Simulation summary

Ca2CuNi2 in Immm | PET-OMat-S (machine-learned potential) | softest optical mode frequency at q = 0 (negative if unstable): 117.2 1/cm
Eu2PdCuP2 in P-6m2 | GGA-PBEsol | total magnetic moment per atom: 2.3 μB/atom
trigonal Pb$_2$BaTe$_3$ in #164, at the lattice parameters of BaSn$_2$Te$_3$ | r²SCAN (remark: without LO-TO splitting) | highest optical phonon frequency at Γ: 129 1/cm
orthorhombic ordered In$_{0.75}$Ga$_{0.25}$Te in #63 | optB86b-vdW (remark: doubtful: the gap is so narrow that the bands may be crossed or inverted) | calculated band gap: 0.0 eV
monoclinic ordered Y$_3$Al$_{0.5}$Ga$_{0.5}$Se$_2$ in #12, +0.5% isotropic strain within the (001) plane | r²SCAN | volume: 25 Å3/atom
tetragonal CuIr in #129 | TM | average DOS within approximately ±0.2 eV of the Fermi level: 0.685 states/eV per atom | average electron speed at the Fermi level: 3.500 10⁵ m/s
Na3CuAgAuC6 in Cm | GGA-PBEsol (remark: doubtful) | direction-averaged optical dielectric constant: 4.745 | long-wavelength refractive index n$_∞$ averaged over polarisation directions: 2.178
Pb2SiGe2C in P3m1 | HSE | volume: 24 Å3/atom
Cs2Sb2SSe3 in P1 | GGA-PBEsol | direction-averaged optical dielectric constant: 5.467 | long-wavelength refractive index n$_∞$ averaged over polarisation directions: 2.338
tetragonal In$_2$Te$_5$ in #87 | DD-PBE0 | calculated band gap: 1.4 eV
rhombohedral ZnSiAs$_2$ in #160, +2% biaxial strain in (11$\bar{2}$0), no Poisson relaxation | PET-MAD-S 1.6 (machine-learned potential) | strain energy per atom: 7.933 meV/atom | half-trace of the in-plane stress tensor (compression negative): 2.772 GPa
trigonal PbSi$_2$CGe$_2$ in #156, +1% isotropic strain within the (11$\bar{2}$0) plane | GGA-PBEsol | average DOS within approximately ±0.2 eV of the Fermi level: 0.066 states/eV per atom | strain energy per atom: 2.208 meV/atom | half-trace of the in-plane stress tensor (compression negative): 1.721 GPa
trigonal TlMgSbCl$_6$ in #149 | r²SCAN | harmonic average of the effective mass of holes over crystal directions: 2.012 m₀
orthorhombic ordered Zr$_{1.5}$Ti$_{0.5}$Pd in #38 | LDA (remark: doubtful: it includes the strain energy of another functional's geometry) | formation enthalpy: -0.4 eV per atom
rhombohedral TaBaN$_2$ in #166 | BEEF-vdW | average DOS within approximately ±0.2 eV of the Fermi level: 0.385 states/eV per atom | average electron speed at the Fermi level: 5.520 10⁵ m/s
cubic ordered Sr$_{0.5}$Ca$_{0.5}$Al$_{0.5}$Ga$_{0.5}$ in #216 | SevenNet-0 (machine-learned potential) | formation enthalpy: -0.2 eV per atom
CaNaSCl in R3m | HSE | calculated band gap: 4.3 eV
cubic CuCo$_7$ in #225 | r²SCAN (remark: without LO-TO splitting) | highest optical phonon frequency at Γ: 302 1/cm
orthorhombic BeHgMgS$_3$ in #44, -1.5% isotropic strain within the (001) plane | r²SCAN (remark: without LO-TO splitting) | highest optical phonon frequency at Γ: 544 1/cm
trigonal TiLi$_2$F$_6$ in #162 | GGA-PBEsol (remark: doubtful) | CBM effective mass: 9.06 m₀
cubic Ag$_3$Pt in #221 | PET-MAD-S 1.6 (machine-learned potential) (remark: without LO-TO splitting) | highest optical phonon frequency at Γ: 171 1/cm
monoclinic LaBS$_3$ in #12 | HSE06+BSE | n(589 nm) with excitonic effects: 2.858
monoclinic Sn$_2$Pd$_2$La in #12 | GAM (remark: doubtful: it relaxed to a cell whose proportions differ from the given one's by over 8%) | volume: 24 Å3/atom
In4GaAs3Sb2 in R3m, at 3 GPa | r²SCAN | volume: 29 Å3/atom